Computed values

## OH-terminated amorphous SiO2 (4.1 OH nm⁻²), reaction O-H* + GaCl3 → O-GaCl2* + HCl at a full inhibitor layer of (dimethylamino)trimethylsilane (bound by SiMe3(NMe2) + H* → SiC3H9* + C2H7N; 2.8 per nm²), less one molecule per cell,, 1.45 nm² of surface per supercell
optB88-vdW//r²SCAN+rVV10 results
remark: not checked against measurements; one patch of a glass that a learned potential made; the slab has a lower form
energy of the transition state with respect to the separated reactants: -0.22 eV
activation barrier relative to the adsorbed state: 0.83 eV
TS energy on the inhibited surface relative to that on the uninhibited surface, each at its best site: 0.23 eV
reaction energy from the separated reactants to the adsorbed products: -0.60 eV
ΔE, separated reactants → separated products: -0.12 eV

## model ruthenium native oxide, disordered RuO2 on Ru(0001), OH density 3.8 per nm², reaction MoO2Br2 → MoO2Br* + Br*, 1.57 nm² of surface per supercell
rev-vdW-DF2//r²SCAN+rVV10 results
remark: r2SCAN+rVV10 missed its lab check on barriers; its electronic state is in doubt; one patch of a glass that a learned potential made; the saddle may be that of another motion
energy of the transition state with respect to the separated reactants: -0.72 eV

## monoclinic ZrO2(-111), hydroxylated (4.5 bridging OH per nm²), reaction MoO2(acac)2 → MoO2(acac)* + acac* (MoO2(acac)2 = bis(acetylacetonato)dioxomolybdenum), 1.33 nm² of surface per supercell
HSE06-D3(BJ)//r²SCAN+rVV10 results
remark: r2SCAN+rVV10 missed its lab check on barriers; a lower path may exist; the saddle may be that of another motion
energy of the transition state with respect to the separated reactants: -1.30 eV

## amorphous HfO2 with 6.7 OH per nm², reaction [C2H3O2]* + Hf(NO3)4 → NO3* + [C2H3O2]Hf(NO3)3* at a full inhibitor layer of acetic acid (bound by AcOH + OH* → C2H3O2* + H2O; 6.7 per nm²), less one molecule per cell,, 1.19 nm² cell
ωB97M-V//r²SCAN+rVV10 results
remark: not checked against measurements; from a constrained structure, not a true saddle; one patch of a glass that a learned potential made
energy of the transition state with respect to the separated reactants: -0.12 eV
activation barrier relative to the adsorbed state: 1.58 eV

## OH-terminated amorphous Al2O3 (7.2 OH nm⁻²), reaction O-[C3H9Si]* + MoO2(acac)2 → O-MoO(acac)2(O[C3H9Si])* (MoO2(acac)2 = bis(acetylacetonato)dioxomolybdenum) at a full inhibitor layer of (dimethylamino)trimethylsilane (bound by SiMe3(NMe2) + H* → SiC3H9* + C2H7N; 2.7 per nm²), 1.11 nm² of surface per supercell
r²SCAN+rVV10 results
remark: not checked against measurements; one patch of a glass that a learned potential made; the slab has a lower form
energy of the transition state with respect to the separated reactants: 0.89 eV
activation barrier relative to the adsorbed state: 1.79 eV
reaction energy from the separated reactants to the adsorbed products: 0.16 eV

## clean Ru(0001) surface, reaction Hf(NMe2)4 → C8H23HfN4* + H* (by C-H scission; Hf(NMe2)4 = tetrakis(dimethylamido)hafnium) at a full inhibitor layer of butyltrihydroxysilane (bound by Si(nBu)(OH)3 → SiC4H11O3* + ½ H2; 5.1 per nm²), 1.57 nm² of surface per supercell
r²SCAN+rVV10 results
remark: not checked against measurements; from a constrained structure, not a true saddle
energy of the transition state with respect to the separated reactants: 5.76 eV
activation barrier relative to the adsorbed state: 6.43 eV
TS energy on the inhibited surface relative to that on the uninhibited surface, each at its best site: 9.33 eV

## amorphous MoO3 with 4.1 OH per nm² (a model of molybdenum's native oxide), reaction [C5H4N]H* + Ru(EtCp)2 → [C5H4N]Ru(EtCp)* + EtCpH (Ru(EtCp)2 = bis(ethylcyclopentadienyl)ruthenium) at a full inhibitor layer of pyridine (bound by pyridine → C5H4N* + H*; 2.0 per nm²), 1.46 nm² cell
r²SCAN+rVV10 results
remark: not checked against measurements; a structure isn't fully relaxed; from a constrained structure, not a true saddle; its electronic state is in doubt; one patch of a glass that a learned potential made
energy of the transition state with respect to the separated reactants: 2.13 eV
activation barrier relative to the adsorbed state: 3.11 eV

## pristine TiN(100), reaction [C3H3N2]* + Ru(EtCp)2 → EtCp* + [C3H3N2]Ru(EtCp)* (Ru(EtCp)2 = bis(ethylcyclopentadienyl)ruthenium) at a full inhibitor layer of imidazole (bound by imidazole → C3H3N2* + ½ H2; 3.9 per nm²), less one molecule per cell,, 1.78 nm² of surface per supercell
rev-vdW-DF2//r²SCAN+rVV10 results
remark: not checked against measurements; a lower path may exist; from a constrained structure, not a true saddle; the constraint may raise the top
energy of the transition state with respect to the separated reactants: 0.46 eV
activation barrier relative to the adsorbed state: 1.65 eV

## 2×1 reconstruction of Si(100) with one OH and one H coadsorbed on each dimer and OH at the same end of every dimer in a row, reaction O-H* + MoCl5 → O-MoCl4* + HCl, 1.18 nm² of surface per supercell
HSE06-D3(BJ)//r²SCAN+rVV10 results
remark: r2SCAN+rVV10 missed its lab check on barriers; other bonds change too
energy of the transition state with respect to the separated reactants: -1.05 eV

## clean W(110) surface, reaction Ta(NMe2)5 → Ta(NMe2)4* + NMe2* (Ta(NMe2)5 = pentakis(dimethylamido)tantalum) at a full inhibitor layer of aniline (bound by aniline → C6H6N* + ½ H2; 2.7 per nm²), 1.48 nm² of surface per supercell
rev-vdW-DF2//r²SCAN+rVV10 results
remark: not checked against measurements
energy of the transition state with respect to the separated reactants: 1.89 eV
activation barrier relative to the adsorbed state: 2.78 eV
TS energy on the inhibited surface relative to that on the uninhibited surface, each at its best site: 3.93 eV

## amorphous Si3N4 with 4.3×10¹⁴ cm⁻² NH2 and 4.3×10¹⁴ cm⁻² NH, reaction N-H* + Ru(tmm)(CO)3 → N-Ru(CO)3(tmm·H)* (Ru(tmm)(CO)3 = tricarbonyl(trimethylenemethane)ruthenium) at a full inhibitor layer of octylphosphonic acid (bound by OctPO3H2 + NH2* → PC8H18O3* + NH3; 4.3 per nm²), less one molecule per cell,, 1.16 nm² of surface per supercell
rev-vdW-DF2//r²SCAN+rVV10 results
remark: not checked against measurements; a lower path may exist; energies may be too low, as the slab itself rearranged; from a constrained structure, not a true saddle; its edge-sharing tetrahedra may be unusually reactive; one patch of a glass that a learned potential made; the reference layer relaxed to a lower form; the slab has a lower form
energy of the transition state with respect to the separated reactants: 5.30 eV
activation barrier relative to the adsorbed state: 5.94 eV
TS energy on the inhibited surface relative to that on the uninhibited surface, each at its best site: 4.92 eV

## bare Cu(111), reaction Ru(dmpd)2 → Ru(dmpd)* + dmpd* (Ru(dmpd)2 = bis(2,4-dimethylpentadienyl)ruthenium) at a full inhibitor layer of aniline (bound by aniline → C6H6N* + ½ H2; 5.4 per nm²), 1.48 nm² cell
optB88-vdW//r²SCAN+rVV10 results
remark: not checked against measurements; a surface atom is drawn up, over an unknown barrier; from a constrained structure, not a true saddle
energy of the transition state with respect to the separated reactants: 2.45 eV
activation barrier relative to the adsorbed state: 3.13 eV
TS energy on the inhibited surface relative to that on the uninhibited surface, each at its best site: 1.69 eV